Computed values

With RPBE//rev-vdW-DF2, we obtain for the decomposition of surface-bound CH3N(C)CHCH(O)N(CH)CH3 to surface-bound CH3N(C)CH(O)CHN(C)CH3 and hydrogen adatom on Co(0001) an activation barrier from the adsorbed reactant of 0.26 eV.
Calculations on C_Si–Zn_Si in diamond cubic Si (space group Fd-3m) (charge -1, spin 1/2, about Cs symmetry, nucleus: Si with 4 Si at 2.36 to 2.37 Å, 3.88 Å from the atom with the most spin, mean of 2 alike) with HSE yield a net spin on the atom (in its Voronoi cell) of 0.015 electrons, a net s spin on the atom (in its PAW sphere) of 0.001 electrons and a net p spin on the atom (in its PAW sphere) of 0.006 electrons.
Calculations on NH3 at an sulfur site in freestanding monolayer 2H-MoS2 with rev-vdW-DF2 (remark: the same atoms are lower as another defect; a lower bound, as the guest's own compounds aren't counted; not checked against measurements) yield a formation energy when neutral (Mo-rich, with N from N2 gas and H from H2 gas) of 0.45 eV and a formation energy when neutral (S-rich, with N from N2 gas and H from H2 gas) of 1.79 eV.
With r²SCAN, we obtain for C_N–V_N in BN (space group F-43m) (charge 0, atom: N with 4 B at 1.55 to 1.58 Å, 2.6 Å from the defect) a Bader charge of N (ground state) of -2.19 e and a change in the Bader charge of N (from the perfect crystal) of 0.00 e.
Calculations on the removal of one surface atom as GeCl4(g) on initially bare Si0.5Ge0.5(100), with buckled dimers (p(2×2)), after adsorbing 4.9 HCl per nm² (1.23 nm² surface cell) with rev-vdW-DF2//r2SCAN+rVV10 (remark: not checked against measurements; a rebuilt layer, which a real surface needn't reach; an upper bound; one random arrangement of the alloy) yield a removal energy (at the easiest site found, with any ligands taken from the surface) of 4.53 eV.
Calculations on an O vacancy with added 2 H near the interface of amorphous Al2O3 on amorphous InGaZnO4 (1.6 Å into the amorphous InGaZnO4 from interface 2) with HSE (remark: one site in one model; includes a wider rearrangement of the stack; a lower structure may be missing; the passivant doesn't stay bonded at the defect; a nearby site is lower; a lower state of another sort isn't counted; an unsure charge correction; not checked against measurements) yield a binding energy (positive if bound) relative to 2 separate atoms of interstitial H 4.7 Å into the amorphous InGaZnO4 (Fermi level at the VBM of amorphous InGaZnO4) of -1.59 eV and a binding energy (positive if bound) relative to 2 separate atoms of interstitial H 4.7 Å into the amorphous InGaZnO4 (Fermi level at mid-gap of amorphous InGaZnO4) of -1.59 eV.
Calculations on the gas-phase reaction GaCl2(NCO) → GaCl2 + NCO with PBE0-D3(BJ) yield a Ga-N distance to the leaving ligand in the reactant of 1.802 Å, a total Wiberg-Mayer bond order to the leaving ligand of 0.80, a relaxed force constant of the bond that breaks of 333 N/m, a Bader charge on the leaving ligand in the reactant of -0.61 e and an electronic dissociation energy to unrelaxed fragments of 406 kJ/mol.
Calculations on NiCl2 + HCOOH → Ni(HCOO)Cl + HCl (gas-phase protonolysis) with transition-state theory with Eckart tunneling on ωB97M-V//ωB97X-D3(BJ) (remark: this method missed its lab check on rates; overstated, as the saddle lies below the reactants) yield a log10 of the reaction probability per collision (100 °C, high-pressure limit) of -1.4, a log10 of the reaction probability per collision (200 °C, high-pressure limit) of -1.9, a log10 of the reaction probability per collision (300 °C, high-pressure limit) of -2.3 and a log10 of the reaction probability per collision (400 °C, high-pressure limit) of -2.5.
With scalar-relativistic Hartree-Fock, we obtain for an isolated neutral Ag–Pt atom pair (lowest state found, referenced to the free atoms) (remark: not checked against measurements; lacks spin-orbit coupling, which matters here) an interaction energy (1.1 Å apart) of 180.6 eV, an interaction energy (1.2 Å apart) of 117.5 eV, an interaction energy (1.3 Å apart) of 77.87 eV, an interaction energy (1.4 Å apart) of 51.31 eV, an interaction energy (1.5 Å apart) of 33.87 eV and an interaction energy (1.6 Å apart) of 22.35 eV.
With transition-state theory with Eckart tunneling on PW6B95-D3(BJ)//ωB97X-D3(BJ), we obtain for the gas-phase reaction Al(CH3CH(CH3)O)(CH3)2 + SiH3OSiOSiH3 → Al(Si(CH3)(OSiH3)2)(CH3CH(CH3)O)(CH3) (second reactant: a molecular model of a twofold Si, which is a silylene; surface modeled: silica) (remark: not checked against measurements; overstated, as the saddle lies below the reactants) a log10 of the rate constant in cm³ molecule⁻¹ s⁻¹ (100 °C, high-pressure limit) of -12.4, a log10 of the rate constant in cm³ molecule⁻¹ s⁻¹ (200 °C, high-pressure limit) of -13.3, a log10 of the rate constant in cm³ molecule⁻¹ s⁻¹ (300 °C, high-pressure limit) of -13.9 and a log10 of the rate constant in cm³ molecule⁻¹ s⁻¹ (400 °C, high-pressure limit) of -14.3.
Calculations on an isolated neutral Hf–Os atom pair (Hf → Os (at rest), vs. E_lab, classical scattering on the repulsive part of V(r), lowest state found) with scalar-relativistic r2SCAN (remark: not checked against measurements) yield a nuclear stopping cross section (at 194 eV) of 477 eV Å², a nuclear stopping cross section (at 581 eV) of 996 eV Å², a nuclear stopping cross section (at 1938 eV) of 2050 eV Å² and a nuclear stopping cross section (at 5815 eV) of 3660 eV Å².
Calculations on wurtzite-type ZnO with lithium substituted on 4.17% and gallium on 4.17% of the cation sites (zero pressure, single Zn44Li2Ga2O48 SQS realization, uniform (no nucleation or domain walls) switching through the layered hexagonal structure) with GGA-PBEsol (remark: not checked against measurements) yield a switching barrier of 109.5 meV per formula unit, an energy of the reversed state relative to the start, with the dopants left in place of -0.3 meV per formula unit and a spontaneous polarization (half the charge switched along c) of 85.7 μC/cm².
Calculations on Ta(NH)F5 adsorbed on the N-terminated (10-11) surface of ε-TaN with optB88-vdW//rev-vdW-DF2 (remark: the same calculation in rev-vdW-DF2 missed its lab check; some starts fell apart, so it may be short-lived) yield a formation energy (against Ta(s), HF(g), NH3(g) and H2(g)) of -10.33 eV.
Calculations on decomposition of surface-bound SiC to atomic C and Si on the aluminum-terminated (100) facet of RuAl with RPBE//rev-vdW-DF2 (remark: not checked against measurements) yield a reaction energy (each species adsorbed separately) of -0.06 eV.
Calculations on interstitial Nb in NbSi2 (space group P6222) with PBEsol + dilute-defect thermodynamics (remark: not checked against measurements) yield an effective formation energy at low temperature (stoichiometric crystal) of 5.93 eV.
Calculations on an O atom (neighbours Ga at 1.86 Å (which has 4 O), Zn at 1.97 Å (4 O), In at 2.04 Å (5 O); 3.13 Å from the defect) at an O vacancy (charge 0; the missing O was bonded to 1 In and 2 Ga; nearest metals Ga at 1.5 Å, Ga at 1.6 Å, In at 2.3 Å, Zn at 3.1 Å and Ga at 3.4 Å) in amorphous InGaZnO_x (In/Ga/Zn molar ratio 1/1/2) with r²SCAN (remark: such values missed their lab check; a learned potential made the glass) yield a quadrupole coupling C_Q of ¹⁷O of 5.65 MHz and a field-gradient asymmetry η of 0.41.
With ωB97M-V//ωB97X-D3(BJ), we obtain for the gas-phase dissociation NbEtCl4 → NbEtCl3 + Cl (remark: not checked against measurements) a bond dissociation energy at 0 K of 3.07 eV.
With r²SCAN, we obtain for wurtzite GaN with Lu on 8.33% of the cation sites ((0001) film at 0% biaxial strain, one quasi-random Ga44Lu4N48 cell, uniform polarization reversal through the layered hexagonal structure) (remark: not checked against measurements) a switching barrier of 507.6 meV per formula unit, an energy of the reversed state relative to the start, with the dopants left in place of 0.1 meV per formula unit and a spontaneous polarization (half the charge switched along c) of 128.2 μC/cm².
Calculations on interstitial hydrogen in amorphous indium gallium zinc oxide (In:Ga:Zn = 1:4:1) (174-atom model no. 8) with r2SCAN + transition-state theory (remark: a learned potential made the glass; not checked against measurements) yield a ratio of the proton's diffusivity to the deuteron's (at 100 °C) of 2.7, a ratio of the proton's diffusivity to the deuteron's (at 200 °C) of 2.2, a ratio of the proton's diffusivity to the deuteron's (at 300 °C) of 1.9 and a ratio of the proton's diffusivity to the deuteron's (at 400 °C) of 1.8.
With PBEsol + Boltzmann transport with a constant mean free path, we obtain for LuB2C2 (space group P4/mbm) (relaxed using the r2SCAN functional) (remark: the same calculation in r2SCAN missed its lab check) an ordinary weak-field Hall coefficient at 295 K (negative if electron-like) (field along a) of -3.18 ×10⁻¹⁰ m³/C, an ordinary weak-field Hall coefficient at 295 K (negative if electron-like) (field along c) of -1.52 ×10⁻¹⁰ m³/C and an ordinary weak-field Hall coefficient at 295 K (negative if electron-like) (averaged over directions) of -2.63 ×10⁻¹⁰ m³/C.
Calculations on methoxo(methyl)bis(methylcyclopentadienyl)hafnium adsorbed on SiOCH model surface of methylated a-SiO2 (2.8 Si-CH3/nm², 1.4 OH/nm²) (1.45 nm² supercell) with HSE06-D3(BJ)//r2SCAN+rVV10 (remark: not checked against measurements; one patch of a glass that a learned potential made; the slab may have a lower form) yield a molecular adsorption energy (negative if bound) of -1.21 eV.
Calculations on a surface Hf atom (bonded to 6 O, and to N of the adsorbate; 1.4 Å below the adsorbate-free surface's top heavy atom) beside intact adsorbed Hf(NMe2)4 on non-crystalline HfO2 carrying 6.7 OH per nm² of surface (surface coverage 0.84 nm⁻²) with HSE06 ΔSCF on r2SCAN+rVV10 geometries (remark: its lab check passed, but had no case like this; one small patch, and a learned potential made the glass; at best metastable, as a reacted form is lower; a bond of the surface opens; less sure for a transition metal in a compound) yield a core-level Hf 4f7/2 binding-energy shift (relative to the substrate's own line) of 0.64 eV.
With HSE06 (partly with r2SCAN force constants) + T-matrix and Boltzmann transport, we obtain for a Mo_i center in 4H-SiC (space group P63mc) (4H stacking, 1 × 10²⁰ uncharged defects per cubic centimetre) (remark: the same calculation in r2SCAN missed its lab check; from a small supercell, whose images affect the defect strongly) a mean phonon-defect scattering rate (2 THz) of 1.1 ns⁻¹, a mean phonon-defect scattering rate (3 THz) of 6.7 ns⁻¹, a mean phonon-defect scattering rate (4 THz) of 28 ns⁻¹, a mean phonon-defect scattering rate (6 THz) of 230 ns⁻¹, a mean phonon-defect scattering rate (8 THz) of 230 ns⁻¹ and a mean phonon-defect scattering rate (12 THz) of 180 ns⁻¹.
Calculations on the gas-phase ion-pair formation e⁻ + SnH2(OMe2) → SnH2⁻ + Me2O⁺ + e⁻ with PBE0-D3(BJ)//ωB97X-D3(BJ) (remark: not checked against measurements) yield a thermochemical threshold energy at 0 K of 8.98 eV.